DFT results

crystal & space group & system & functional & remark & result \\
\hline
InGaZnO4 quenched into the amorphous state at 270 K ps⁻¹ & - & O atom (bonded to 1 In, 1 Ga and 2 Zn; 3.76 Å from the defect) at interstitial H (charge +1; as a hydroxyl; nearest metals Ga at 2.4 Å, Zn at 2.5 Å, Ga at 3.2 Å, Ga at 3.3 Å and In at 3.4 Å) & r²SCAN & such values missed their lab check; a learned potential made the glass & quadrupole coupling C_Q of ¹⁷O 2.59 MHz; field-gradient asymmetry η 0.16 \\
adsorbed Fe4 cluster on the basal plane of monolayer 1T-PtSe2 & - & without surface reaction & PBEsol & the same calculation in r2SCAN+rVV10 missed its lab check; rests on an intact structure that is metastable against reacting with the surface; the flat form isn't level & energy of the heaped or upright form less the flat-lying form -0.25 eV \\
amorphous Si3N4 with 4.3 F and 4.3 NH per nm² & - & band of the N-H stretch of hydrogen-bonded NH bonded to two Si (2 modes per cell), supercell cross-section 1.2 nm² & r2SCAN+rVV10 & such values missed their lab check in r2SCAN+rVV10; one small patch, and a learned potential made the glass; rough for a hydrogen-bonded group & anharmonic wavenumber (Morse estimate) 3363 cm-1 \\
the reactant complex of the gas-phase oxidative addition Co(CO)2(NO) + HBr → CoHBr(CO)2(NO) & - & singlet & PW6B95-D3(BJ)//ωB97X-D3(BJ) & not checked against measurements; spin-contaminated & enthalpy at 298 K relative to the separated reactants -34.3 kJ/mol \\
Be-doped GaSb (F-43m, 5.5×10²⁰ cm⁻³, 3.12% of Ga sites substituted) & - & periodic dopant array, charge state q = 0, cell fixed to the undoped r2SCAN+rVV10 lattice, no SOC & r²SCAN & not checked against measurements & Fermi level below the valence band edge (undoped host with as many holes in rigid bands) 0.254 eV; density of states at the Fermi level (undoped host with as many holes in rigid bands) 3.4e+21 per eV per cm³ \\
RhO(CH2CHCH2)* → Rh(CH2CHCH2)* + O* on Rh(100) & - & - & harmonic transition-state theory on optB88-vdW//rev-vdW-DF2 & the same calculation in rev-vdW-DF2 missed its lab check on barriers & log10 of the forward rate constant in s⁻¹ (200 °C) 11.3; log10 of the forward rate constant in s⁻¹ (300 °C) 11.7; log10 of the forward rate constant in s⁻¹ (400 °C) 12.0; log10 of the backward rate constant in s⁻¹ (300 °C, per site at unit coverages) 10.0 \\
the aqueous conversion of [Ni(HO2)(H2O2)(O2)(H2O)3] (octahedral, quartet, ligand bound by 2 O and 1 OH, protonated at O ×2 and coordinated O) to [Ni(HO2)(H2O2)(O2)(H2O)2] (square pyramidal, doublet, ligand bound by 2 O and 1 OH, protonated at O ×2 and coordinated O) & - & balanced by liquid water; ligand, in any protonation state: peroxide & r2SCAN-D4/SMD//B3LYP-D4 with no outer waters & not checked against measurements; a ligand is largely a radical, so the oxidation state is only formal & standard Gibbs energy change at 25 °C 34.1 kJ/mol \\
Ge(111), with one H on each top Ge atom & - & etch step (*Ge)GeF3 → *GeF + GeF2(g) (GeF2 leaving), 1.25 nm² cell & HSE06-D3(BJ)//r2SCAN+rVV10 & its k-points omit Γ, so the gap may be too wide & calculated gap of the thin slab with its surface states (before the step) 1.82 eV; highest occupied level of the slab (before the step, relative to vacuum) -5.75 eV; lowest unoccupied level of the slab (before the step, relative to vacuum) -3.93 eV; calculated gap of the thin slab with its surface states (at the transition state) 1.58 eV; calculated gap of the thin slab with its surface states (after the step, with any gaseous product gone) 1.81 eV; highest occupied level of the slab (after the step, with any gaseous product gone, relative to vacuum) -5.17 eV \\
zinc blende AlN with Ca on 4.17% of the cation sites and Sn on 4.17% of the cation sites & - & stress-free, one quasi-random Al44Ca2Sn2N48 cell & r2SCAN+rVV10 & - & volume per cation site 21.63 Å³ \\
pristine GaN (10-10) facet & - & surface Ga atom (bonded to 3 N, and to W of the adsorbate; 0.1 Å above the adsorbate-free surface's top heavy atom) beside reacted W(CO)6 (split into C6O5W (on Ga and N) and O (on Ga)), surface coverage 1.01 nm⁻² & r2SCAN ΔSCF on r2SCAN+rVV10 geometries & its lab check passed, but had no case like this; its calibration, in a metal, may not carry over; other products may be lower & core-level Ga 2p3/2 binding energy (from the vacuum level of the adsorbate-free surface, calibrated to one measured line) 1122.24 eV \\
rs-SrO (16-f.u. supercell, 2 Sr replaced with Mg) & - & Cm (No. 8), one SQS, σ_ij = 0 & DD-PBE0 on r2SCAN+rVV10 geometries & not checked against measurements & calculated band gap 5.79 eV \\
TiO2(s) & P42/mnm & etch reaction TiO2(s) + 4 iPrOH(g) → Ti(OiPr)4(g) + 2 H2O(g) & HSE06-D3(BJ)//r2SCAN+rVV10 & only r2SCAN+rVV10 has a lab check's verdict & overall reaction energy per atom removed 0.90 eV \\
corundum (alumina) & - & La–La complex (La_Al–La_Al), charge state 0 & r²SCAN & such values missed their lab check & initial-state O 1s binding-energy shift from the perfect crystal (one atom 3.0 Å from the defect's centre) -0.67 eV; initial-state O 1s binding-energy shift from the perfect crystal (one atom 3.1 Å from the defect's centre) -0.54 eV; initial-state O 1s binding-energy shift from the perfect crystal (one atom 3.5 Å from the defect's centre, the lower in value of 2 sorts there) -0.38 eV; initial-state O 1s binding-energy shift from the perfect crystal (one atom 3.5 Å from the defect's centre, the higher in value of 2 sorts there) 0.52 eV; initial-state O 1s binding-energy shift from the perfect crystal (one atom 3.7 Å from the defect's centre, the lower in value of 2 sorts there) -0.45 eV; initial-state O 1s binding-energy shift from the perfect crystal (one atom 3.7 Å from the defect's centre, the higher in value of 2 sorts there) -0.32 eV \\
a-InZnO (In:Zn = 1:3) & - & O atom (neighbours Zn at 1.92 Å (which has 4 O), Zn at 1.98 Å (4 O), Zn at 2.04 Å (4 O), Zn at 2.14 Å (4 O); 2.38 Å from the defect) at an O vacancy holding two H (charge 0; as two H on metals; the missing O was bonded to 4 Zn; nearest metals Zn at 1.7 Å, Zn at 2.0 Å, Zn at 2.5 Å, Zn at 3.1 Å and Zn at 3.4 Å) & r2SCAN ΔSCF & not checked against measurements; a learned potential made the glass; includes a lasting rearrangement of the glass & core-level O 1s binding-energy shift (relative to its element's mean in the defect-free film) -0.30 eV \\
BN (boron nitride) & F-43m & H interstitial (H_i), spin state with total moment 1 μB for defect charge 0 and 0 μB for defect charge -1, metastable form of the defect at charge -1 & HSE06 & such energies were too low in their lab check & vertical photoionization energy (electron release from charge -1) 1.71 eV; vertical emission energy if radiative (hole capture at charge -1) 4.08 eV \\
amorphous HfO2 with a surface OH concentration of 6.7 per nm² & - & reaction O-AlMe2* + H2O → O-AlMe(OH)* + CH4 (co-reactant's ligand exchange; following O-H* + AlMe3 → O-AlMe2* + CH4; the grafted Al is bonded to one O and one OH of the surface), periodic surface cell, 1.19 nm² & RPBE//r2SCAN+rVV10 & r2SCAN+rVV10 missed its lab check on barriers; a higher saddle may lie on the way; one patch of a glass that a learned potential made; other bonds change too; the barrier may be largely the molecule's release from another site & reverse barrier (largest rise from a minimum to a saddle) 1.37 eV \\
the aqueous cleavage of the Si-H bond of Si(CH3)3-H (a cluster model of hydrogen-rich SiC or SiCO) by OH⁻ & - & 3 further explicit waters, etchant at 1 mol/L, associative path & LC-ωPBE-D3(BJ)/SMD//B3LYP-D4 & this method missed its lab check; in ωB97M-V/SMD it lies below a neighboring minimum, so is no barrier from that side & Gibbs energy of the third transition state relative to the separated reactants (H transfer, 25 °C) 37.6 kJ/mol \\
the gas-phase ligand exchange MoOCl4 + Al(N(CH3)2)3 → MoO(N(CH3)2)Cl3 + Al(N(CH3)2)2Cl & - & - & ωB97X-D3(BJ) & - & reaction entropy at 298 K and 1 bar 30.4 J/(mol K); zero-point contribution to the reaction enthalpy 1.4 kJ/mol \\
a-GaZnO (Ga:Zn = 1:5) & - & Zn atom (bonded to 4 O at 1.99 to 2.05 Å), defect-free, melt-quenched sample 7 & HSE06 on r2SCAN geometries & such values missed their lab check; a learned potential made the glass & quadrupole coupling C_Q of ⁶⁷Zn 30.1 MHz \\
a-GaZnO (Ga:Zn = 2:1) & - & O atom (bonded to 2 Ga; 2.93 Å from the defect) at an O vacancy (charge 0; the missing O was bonded to 3 Ga; nearest metals Ga at 1.4 Å, Ga at 1.6 Å, Ga at 2.0 Å, Zn at 3.4 Å and Ga at 3.5 Å) & r²SCAN & not checked against measurements; a learned potential made the glass; with the core hole its sign may differ & initial-state O 1s binding-energy shift (relative to its element's mean in the defect-free film) -0.41 eV; initial-state O 1s binding-energy shift (relative to the same atom without the defect) -0.04 eV \\
silicon vacancy (V_Si) in the vicinity of the Si(111)-SiO2 interface & - & site with 4 bonded Si neighbours, 4.7 Å into Si from interface 2 & HSE06 & one site in one model; this method missed its lab check & vertical level above valence band of Si (charge 0 to -1) 1.06 eV; relaxation energy after the vertical transition (charge 0 to -1) 0.20 eV; vertical level above valence band of Si (charge -1 to 0) 0.68 eV; relaxation energy after the vertical transition (charge -1 to 0) 0.17 eV; mass-weighted displacement ΔQ between the charge states (0/-1) 2.5 amu^½ Å \\
SiC (silicon carbide) & P6_3mc & boron interstitial at the 90-degree C-core basal-plane Shockley partial, 4H polytype, Burgers vector 1/3⟨1-100⟩, line along ⟨11-20⟩, glide plane (0001), core structure: glide set, with the double-period reconstruction, one defect per 12.3 Å of line & r²SCAN & - & distance from B to its nearest atom (in the bulk, charge +1) 1.74 Å; Löwdin charge of B (in the bulk, charge +1) -0.25 e \\
CuBr(110) & - & reaction Cu(py)* + pyridine(g) → Cu(py)2* (py = pyridine) at a top Cu atom (originally bonded to 3 Br), 1.78 nm^2 surface supercell & rev-vdW-DF2//r2SCAN+rVV10 & not checked against measurements; the whole slab distorted, so it may not be the real surface & reaction energy of the ligand's uptake -0.75 eV \\
a-InZnO (In:Zn = 1:5) & - & Zn atom (bonded to 4 O; 3.25 Å from the defect) at an O vacancy with one H 2.6 Å away (charge +1; as H on metal; the missing O was bonded to 1 In and 3 Zn; the metals nearest to the vacant site are Zn at 2.4 Å, Zn at 2.6 Å, Zn at 2.7 Å, In at 2.9 Å and Zn at 3.1 Å) & HSE06 on r2SCAN geometries & such values missed their lab check; a learned potential made the glass; includes a lasting rearrangement of the glass & quadrupole coupling C_Q of ⁶⁷Zn 26.5 MHz \\
polar o-phase (Pca21) Hf0.5Zr0.5O2 (001) film with 6 layers of metal ions and vacuum on both sides & - & polar along c, alternating Hf/Zr cation planes, 26 Å² surface cell with 2 H2O added per face, faces named after the polarization direction as cut & r2SCAN+rVV10 & not checked against measurements; the film left that phase as it relaxed, and what it became depends on the search & spacing between cation layers 1 and 2 (counted from the polarization's positive face) 2.769 Å; spacing between cation layers 2 and 3 (counted from the polarization's positive face) 2.348 Å; spacing between cation layers 3 and 4 (counted from the polarization's positive face) 2.811 Å; spacing between cation layers 4 and 5 (counted from the polarization's positive face) 2.342 Å; spacing between cation layers 5 and 6 (counted from the polarization's positive face) 2.781 Å \\
Sn-O bond-breaking reaction in wet etching of Sn silicate by aqueous HCl (cluster model SnF3-OSi(OH)3) & - & 1 M pre-complexed etchant, +3 explicit H2O, new metal-ligand bond forms first & ωB97M-V/C-PCM//B3LYP-D4 & this method missed its lab check; includes the metal's uptake of water; the metal may hold too few waters; forms with a further bridge, which can be much lower, were left out & Gibbs energy of the product complex relative to the separated reactants (25 °C) -139.0 kJ/mol \\
vapor-phase conversion of PtCl2(CO)2 to Pt(CH3N(CH3)NH)Cl(CO)2 by protonolysis with (CH3)2NNH2 (byproduct HCl) & - & - & transition-state theory with Eckart tunneling on ωB97M-V//ωB97X-D3(BJ) & this method missed its lab check on rates & log10 of the rate constant in cm³ molecule⁻¹ s⁻¹ (100 °C, high-pressure limit) -36.1; log10 of the rate constant in cm³ molecule⁻¹ s⁻¹ (200 °C, high-pressure limit) -31.8; log10 of the rate constant in cm³ molecule⁻¹ s⁻¹ (300 °C, high-pressure limit) -29.0; log10 of the rate constant in cm³ molecule⁻¹ s⁻¹ (400 °C, high-pressure limit) -26.9 \\
As-doped γ-InSe (space group R3m), 3.12% As on the Se sublattice, 5.3×10²⁰ cm⁻³ & - & bulk layered material, dopants in the neutral charge state, periodically repeated, on the site beside 3 In below the midplane of its layer (along z), pristine-host r2SCAN+rVV10 cell, 3m point symmetry, without SOC & TASK on r2SCAN+rVV10 geometries & not checked against measurements; another form is close in energy, and other methods may prefer it & Fermi level below the valence band edge 0.278 eV; Fermi level below the conduction band edge 1.668 eV \\
hydroxylated α-cristobalite SiO2(101) (single silanols, 4.9 OH/nm²) & - & reaction O-SiCl3* + N2H4 → O-SiCl2(NHNH2)* + HCl (co-reactant's ligand exchange; following O-H* + SiCl4 → O-SiCl3* + HCl; the grafted Si is bonded to one O of the surface), slab area 1.63 nm² per cell & r2SCAN+rVV10 & - & length of the new Si-N bond in the product 1.71 Å; length of the new H-O bond in the product 0.98 Å \\
near-interface V_Ga at HfO2/GaN(0001) & - & interface 2: N-polar GaN(000-1) against HfO2, site 4.2 Å into GaN with 4 N neighbours & HSE06 & one site in one model; the defect moves or rebonds away from this site; includes a wider rearrangement of the stack; not converged with the cell's size; this method missed its lab check & vertical level above valence band of GaN (charge +4 to +3) 1.20 eV; relaxation energy after the vertical transition (charge +4 to +3) 0.68 eV; vertical level above valence band of GaN (charge +3 to +4) -0.14 eV; relaxation energy after the vertical transition (charge +3 to +4) 0.66 eV; mass-weighted displacement ΔQ between the charge states (+4/+3) 2.1 amu^½ Å \\
aqueous conversion of [Ti(C2H3O3)(OH)(H2O)4]²⁺ (octahedral, singlet, ligand bound by 1 alcohol O, protonated at carboxyl O) to [TiO(C2H4O3)(H2O)4]²⁺ (octahedral, singlet, ligand bound by 1 carboxyl O, protonated at alcohol O and carboxyl O) & - & balanced by liquid water; ligand, in any protonation state: glycolate & PBE0-D3(BJ)/SMD//B3LYP-D4 with no outer waters & not checked against measurements & standard Gibbs energy change at 25 °C 16.7 kJ/mol \\
a-InGaO (In:Ga = 2:1) & - & O atom (bonded to 3 In and 1 Ga; 2.59 Å from the defect) at an O vacancy (charge +2; the missing O was bonded to 1 In and 2 Ga; nearest metals Ga at 2.1 Å, In at 2.2 Å, Ga at 2.6 Å, Ga at 2.8 Å and In at 3.6 Å) & r²SCAN & not checked against measurements; a learned potential made the glass; includes a lasting rearrangement of the glass; without the cell's charged background, about 0.2 eV higher per unit of positive charge; with the core hole its sign may differ & initial-state O 1s binding-energy shift (relative to its element's mean in the defect-free film) 0.53 eV; initial-state O 1s binding-energy shift (relative to the same atom without the defect) 0.21 eV \\